We ran DFT (r2SCAN) on Rb3Rh2O4 (space group Cmcm) and found that its electric field gradient Vzz at O is -5.44 ×10²¹ V/m², its O-site field-gradient asymmetry parameter is 0.72, its O quadrupolar coupling magnitude is 3.37 MHz and its highest nuclear quadrupole resonance frequency of oxygen is 0.933 MHz.
We ran r2SCAN shifted to the HSE06 gap on TlPaF₆ (space group R-3m, #166) and found that its E_onset (direct absorption, α = 1/μm) is 5.35 eV, its calculated absorption onset relative to the band gap is 0.63 eV, its E_onset (direct absorption, α = 10/μm) is 6.85 eV, its absorption coefficient at 589 nm from direct transitions is 0.00 per μm and its ideal PCE at 0.5 μm absorber thickness (direct transitions only) is 0.0 %.
We ran r2SCAN+rVV10 on Y₅GaTe₅ (space group C2/m, #12) and found that its DOS-weighted average of E − EF over occupied Te 5s states is -11.57 eV, its n(Te 5p) per atom summed over filled states is 4.6 and its DOS-weighted average of E − EF over occupied Te 5p states is -3.17 eV.
When MgHf4InN2 (space group P-6m2) is calculated with DFT (r2SCAN), the DOS at EF with SOC is 0.41 per eV per atom.
When NaBaAsF₆ (space group P312, #149) is calculated with r2SCAN shifted to the HSE06 gap, the long-wavelength limit of the optical refractive index n∞ is 1.56, the high-frequency dielectric constant is 2.42, the n(589 nm) is 1.58, the Δn(λ → ∞) is 0.001, the birefringence (λ = 589 nm) is 0.000 and the νd is 38.
We ran DFT (r2SCAN) on Pd₂Au₂In₃ (space group Cmmm, #65) and found that its resistivity × MFP, worst axis is 14.5 ×10⁻¹⁶ Ω m².
We ran DFT (r2SCAN) on Gd₂NiRu₃ (space group R-3m, #166) and found that its E_form is -0.3 eV atom⁻¹.
When Cd(HF₂)₂ (space group Fddd, #70) is calculated with DFT (r2SCAN), the n(Cd 4d) per atom summed over filled states is 10, the normalized first moment of the occupied Cd 4d projected density of states about the VBM is -3.99 eV, the n(H 1s) per atom summed over filled states is 0.3, the normalized first moment of the occupied H 1s projected density of states about the VBM is -5.36 eV, the n(F 2p) per atom summed over filled states is 5.7 and the normalized first moment of the occupied F 2p projected density of states about the VBM is -1.53 eV.
When K2NaScF6 (space group I4/m) is calculated with DFT (r2SCAN), the nearest-neighbour Sc–F distance is 2.01 Å, the nearest-neighbour Na–F distance is 2.24 Å and the nearest-neighbour K–F distance is 2.74 Å.
When V3NiRu4 (space group I4/mmm) is calculated with DFT (r2SCAN), the Bader volume averaged over V sites is 9.0 Å3, the Bader volume averaged over Ni sites is 11.1 Å3 and the Bader volume averaged over Ru sites is 16.6 Å3.
We ran DFT (r2SCAN) on Ca₃Ag₈Sn (space group R3m, #160) and found that its N_3d(EF) of Ca in states/(eV·Ca atom) is 0.30, its N_4d(EF) of Ag in states/(eV·Ag atom) is 0.032, its N_5s(EF) of Sn in states/(eV·Sn atom) is 0.041 and its N_5p(EF) of Sn in states/(eV·Sn atom) is 0.46.
When Bi₂CuO₄ (space group I4cm, #108) is calculated with r2SCAN+U, the Bader volume averaged over Bi sites is 23.2 Å3, the Bader volume averaged over Cu sites is 10.1 Å3 and the Bader volume averaged over O sites is 13.1 Å3.
When Pd₃Au₁₂Zn (space group P4/mmm, #123) is calculated with DFT (r2SCAN), the CIE 1976 lightness is 80, the CIELAB a* is 4, the CIELAB b* (+ yellow, − blue) is 3 and the CIELAB chroma C* is 5.
When MgTeF₆ (space group R-3, #148) is calculated with DFT (r2SCAN), the C15 is -4.3 GPa.
We ran DFT (r2SCAN) on Y₃AgAl₃Ge₂ (space group P-62m, #189) and found that its Im ε_inter at ħω = 0.5 eV is 34, its Im ε_inter at ħω = 0.75 eV is 22, its Im ε_inter at ħω = 1 eV is 24, its Im ε_inter at ħω = 1.25 eV is 36, its Im ε_inter at ħω = 1.5 eV is 36 and its Im ε_inter at ħω = 2 eV is 21.
We ran DFT (r2SCAN) on CaPtIn₅ (space group P4/mmm, #123) and found that its n(Pt 5d) per atom summed over filled states is 9.0, its DOS-weighted average of E − EF over occupied Pt 5d states is -3.75 eV, its n(In 5s) per atom summed over filled states is 1.2, its DOS-weighted average of E − EF over occupied In 5s states is -5.59 eV, its n(In 5p) per atom summed over filled states is 2.1 and its DOS-weighted average of E − EF over occupied In 5p states is -3.29 eV.
When AuInSnS₃ (space group Cmcm, #63) is calculated with GW (G0W0 from r2SCAN), the calculated lowest direct bandgap is 1.50 eV, the quasiparticle residue at the top of the valence band is 0.77, the quasiparticle renormalization factor Z at the CBM is 0.79, the calculated energy gap including spin-orbit interaction is 1.38 eV and the calculated smallest same-k valence-to-conduction gap with SOC is 1.46 eV.
When YMgIr (space group Pnma, #62) is calculated with DFT (r2SCAN), the width of the photon-energy range with hyperbolic dispersion is 0.00 eV and the average imaginary part of the interband relative permittivity (800–2500 nm) is 32.
We ran DFT (r2SCAN) on BaTiPt (space group P4/nmm) and found that its real permittivity ε′ at 633 nm is 3.4 and its imaginary permittivity ε″ at 633 nm is 13.
We ran DFT (r2SCAN) on Li₄ZnReO₆ (space group C2, #5) and found that its Re spin moment magnitude (with SOC) is 0.41 Bohr magnetons.
We ran DFT (r2SCAN) on La₃NbO₇ (space group C222₁, #20) and found that its Bader volume averaged over La sites is 18.5 Å3, its Bader volume averaged over Nb sites is 9.2 Å3 and its Bader volume averaged over O sites is 14.8 Å3.
We ran hybrid DFT (HSE06) on RhSiTe (space group P21/c) and found that its calculated band gap is 1.0 eV.
When La₈ScIn₂ (space group Immm, #71) is calculated with DFT (r2SCAN), the E_form is -0.2 eV atom⁻¹.
We ran r2SCAN+rVV10 on C₃₈H₃₈O₂ (space group P-1, #2) and found that its nearest-neighbour C–H distance is 1.08 Å, its smallest carbon–carbon separation d_min is 1.35 Å and its nearest-neighbour C–O distance is 1.36 Å.
When NiPt₂Cu (space group I4/mmm, #139) is calculated with DFT (r2SCAN), the E_form is -0.2 eV atom⁻¹.
We ran DFT (r2SCAN) on Eu₂O₂(CO₃) (space group Cmcm, #63) and found that its net magnetization is 1.36 T.
When Y₄TaN₅ (space group I4, #79) is calculated with DFT (r2SCAN), the Im ε_inter at ħω = 0.5 eV is 43, the Im ε_inter at ħω = 0.75 eV is 13, the Im ε_inter at ħω = 1 eV is 5.1, the Im ε_inter at ħω = 1.25 eV is 3.1, the Im ε_inter at ħω = 1.5 eV is 2.3 and the Im ε_inter at ħω = 2 eV is 1.2.
We ran DFT (r2SCAN) on Ca₃Ni₂Pd₆Pt (space group R-3m, #166) and found that its E_form is -0.5 eV atom⁻¹.
We ran DFT (r2SCAN) on Zr5S8 (space group R-3m) and found that its Im ε_inter at ħω = 3 eV is 6.2 and its Im ε_inter at ħω = 5 eV is 6.8.
When AgPtPS₂ (space group Cmc2₁, #36) is calculated with DFT (r2SCAN), the average Bader charge of Ag is 0.44 e, the average Bader charge of Pt is 0.17 e, the average Bader charge of P is 0.56 e and the average Bader charge of S is -0.58 e.
We ran DFT (r2SCAN) on ThRuAsN (space group P4/nmm) and found that its average imaginary part of the interband relative permittivity (800–2500 nm) is 4.8.
We ran DFT (r2SCAN) on TiIr₂ (space group Cmmm, #65) and found that its E_form is -0.9 eV atom⁻¹.